Calculated properties

We ran r²SCAN on Au impurity in palladium silicide Pd2Si (P-62m) (chemical potentials bounded by the elemental phases or spontaneous vacancy formation, competing compounds not considered) (remark: this method missed its lab check) and found that its equilibrium activation energy Q for diffusion via Pd vacancies in the Pd-rich limit, measured from its lowest-energy site is 3.80 eV and its activation energy for Pd-vacancy-mediated diffusion at equilibrium under Si-rich conditions, referenced to the most stable site is 1.53 eV.